Simulation summary

Q: What does ωB97X-D3(BJ) give for gaseous Ru(CO)3(CNMe)⁻ (doublet, anion of: tricarbonyl(methyl isocyanide)ruthenium)?
A: The ZPVE is 1.932 eV.

Q: What does HSE06 give for the $\mathrm{F_{O}}$-$\mathrm{V_{O}}$ associate in monoclinic hafnia (#14) (charge -2, spin 1/2, on the O site with 4 Hf at a mean 2.20 Å and the O site with 3 Hf at a mean 2.08 Å, about C1 symmetry, nucleus: Hf with 6 O at 2.06 to 2.32 Å, with the most spin) (remark: hardly checked against measurements for such a metal; the orbital term is left out, and may be large; the isotropic part lacks core polarization)?
A: The A$_{iso}$(¹⁷⁷Hf) is 1.31 MHz and the dipolar ¹⁷⁷Hf hyperfine coupling constant T (A∥ = a$_{iso}$ + 2T) is 6.64 MHz.

Task: estimate the r2SCAN result for ScRuSi (Pnma) (remark: not checked against measurements).
Answer: ρ₀λ product along a (constant mean free path approximation) 24.1 ×10⁻¹⁶ Ω m², b-axis ρ₀λ figure of merit in the constant-mean-free-path approximation 9.76 ×10⁻¹⁶ Ω m², product of bulk resistivity and electron mean free path for current along c, with constant mean free path 13.0 ×10⁻¹⁶ Ω m² and directionally averaged resistivity–mean free path product, constant-λ approximation 13.6 ×10⁻¹⁶ Ω m²

Q: What does r2SCAN give for a Ga atom (bonded to 4 O; 2.49 Å from the defect) at interstitial H (charge -1; as a hydroxyl; nearest metals Zn at 2.5 Å, Ga at 2.5 Å, In at 2.7 Å, Ga at 2.8 Å and Ga at 2.8 Å) in amorphous oxide with a metal composition of In:Ga:Zn = 2:2:1 (remark: not checked against measurements; a learned potential made the glass; metals trap two of the electrons, and in HSE06 such forms are almost never as stable as charge +1; without the cell's charged background, about 0.2 eV higher per unit of positive charge; with the core hole its sign may differ)?
A: The Ga 1s XPS binding energy shift (initial-state approximation) referenced to the mean of all Ga sites in the defect-free film is 0.16 eV and the defect-induced initial-state shift in the Ga 1s binding energy of the same atom is 0.21 eV.

Q: What does PBEsol + non-self-consistent spin-orbit coupling on rescaled r2SCAN geometries give for a free-standing 0.77 nm thick (111) film of rhodium aluminide (RhAl) (#221) (9 atomic planes, both outermost planes Al, [10$\bar{1}$] transport at 300 K) (remark: not checked against measurements)?
A: The ballistic conductance normalised to width is 5.54 G₀/nm, the specific ballistic conductance G$_{b}$/A is 0.555 ×10¹⁵ S/m², the ratio of ballistic conductance per cross-sectional area to that of the bulk is 1.32 and the ratio of electrical conductivity to that of the bulk for a common constant relaxation time is 1.21.

Task: estimate the r2SCAN-D4/SMD//B3LYP-D4 with no outer waters result for the aqueous half-reaction [VOCl2(H2O)3] + H⁺ + e⁻ ⇌ [VCl2(OH)(H2O)3] (remark: the same calculation in ωB97M-V/SMD missed its lab check; the method's mean absolute error on like measurements is 0.26 V).
Answer: standard potential E° vs. SHE 0.01 V

Task: estimate the r2SCAN + Kubo-Greenwood on PBEsol geometries result for randomly placed Si atoms on Ni sites in nickel monosilicide (NiSi) (#62) (6.2 defects per 100 lattice sites, i.e. 12% of the Ni sublattice, static lattice, directionally averaged) (remark: not checked against measurements; a cell changed shape, which a film might not allow).
Answer: residual resistivity ρ$_{0}$ 83.7 micro-ohm cm and specific residual resistivity of the defects ρ$_{0}$/c 13 μΩ cm per % of sites

Q: What does scalar-relativistic MP2 give for an isolated pair of neutral F and Nb atoms (lowest electronic state found, relative to the separate atoms) (remark: not checked against measurements; less sure, as one determinant describes the pair poorly)?
A: The interaction energy ΔE$_{int}$ at 1.6 Å is -4.580 eV.

Q: What does r2SCAN give for F interstitial at the (112)[1$\bar{1}$0] symmetric tilt GB in C11b WSi$_{2}$ (A = 0.82 nm² per solute) (remark: not checked against measurements)?
A: The change in Griffith work of interfacial separation per solute atom (Rice-Wang, negative if embrittling), solute at the energetically preferred site on either fracture surface is -3.24 eV, the work of separation with solute minus that without, per area (solute at the most stable site of either fracture surface) is -0.63 J/m^2 and the free-surface segregation energy ΔE$_{seg}$^FS in WSi$_{2}$, relative to the solute on an interstitial bulk site, for the most stable site on either fracture surface (negative = segregation favored) is -6.63 eV.

Task: estimate the harmonic transition-state theory on rev-vdW-DF2 result for the reaction Ru(tmm)(CO)3* + O* → Ru(CO)3* + CH2C(CH2)CH2O* on Ru(10-15) (tmm: trimethylenemethane) (remark: this method missed its lab check on barriers; the saddle is only one stage's, and another may be higher; a much lower path may exist; DFT didn't follow the whole path).
Answer: log10 of the forward rate constant in s⁻¹ at 200 °C, per site at unit coverages -17.8, log10 of the forward rate constant in s⁻¹ at 300 °C, per site at unit coverages -12.4, log10 of the forward rate constant in s⁻¹ at 400 °C, per site at unit coverages -8.7 and log10(k$_{rev}$/s⁻¹) at 300 °C, per site at unit coverages -9.6

Task: estimate the PBEsol ΔSCF on HSE06 geometries result for a C atom (bonded to 3 Si at 1.86 to 1.88 Å and 1 Al at 2.12 Å; 2.9 Å from the defect's centre; 0.8 Å into the 4H-SiC from the interface at the C face (000-1) of 4H-SiC) at a C dangling bond (backed by three Si) (charge -1; 0.9 Å into the 4H-SiC from the interface at the C face (000-1) of 4H-SiC) in a stack of Al$_{2}$O$_{3}$-covered 4H-SiC(0001) (remark: atoms' shifts narrowly missed their lab check; one small model of the interface).
Answer: C 1s binding energy minus its average over interior sites of the 4H-SiC without the defect -0.65 eV, C 1s binding energy shift due to initial-state effects, relative to the line averaged over the 4H-SiC interior before the defect is introduced -0.63 eV and final-state term of ΔBE(C 1s) vs. avg. BE inside defect-free 4H-SiC -0.02 eV

Q: What does rev-vdW-DF2 give for CH$_{3}$C(CH)N on Co(0001) (remark: this method missed its lab check)?
A: The formation energy taking CH$_{4}$(g), NH$_{3}$(g) and H$_{2}$(g) as reference states is 2.71 eV.

Task: estimate the PBEsol + dilute-defect thermodynamics with r2SCAN vibrations result for $\mathrm{V_{Ca}}$ in Al$_{4}$Ca (#139) (remark: the same calculation in r2SCAN missed its lab check on diffusion in compounds).
Answer: log10 of the equilibrium defect site fraction (per lattice site) at 400 °C, on-stoichiometry -7.9, lg c$_{d}$ at thermal equilibrium, 400 °C, +0.2 at.% Al off stoichiometry, c$_{d}$ per lattice site -6.1 and lg c$_{d}$ at thermal equilibrium, 400 °C, +0.2 at.% Ca off stoichiometry, c$_{d}$ per lattice site -16.5

Task: estimate the r2SCAN result for Zn on In's site next to a vacancy of O in bixbyite In2O3 (Ia-3) (charge +1, on the In site with 6 O at 2.13 to 2.23 Å).
Answer: In Bader charge (one atom, 4.0 Å from the defect center) 1.93 e, In Bader charge (one atom, 4.1 Å from the defect center) 1.94 e, In Bader charge (one atom, 4.2 Å from the defect center) 1.95 e and O Bader charge (one atom, 5.2 Å from the defect center) -1.28 e

Task: estimate the RPBE//rev-vdW-DF2 result for CH$_{3}$CH$_{2}$CH$_{2}$CH* dissociation to CH$_{3}$CH$_{2}$CH$_{2}$C* + H* on the CoSi(100) surface exposing both Co and Si (remark: not checked against measurements).
Answer: reaction energy for separately adsorbed reactants and products 0.52 eV

Q: What does ωB97M-V//ωB97X-D3(BJ) give for the gas-phase dissociation Nb(NtBu)H3⁺ (rearranged) → NbH3⁺ + NtBu (remark: not checked against measurements; unsure, as CCSD(T) disagrees)?
A: The dissociation energy at 0 K is 6.32 eV.